Simulation summary

With r2SCAN+rVV10, we obtain for BaTi5O11 (space group P21/c) a net magnetization of 0.00 μB/atom.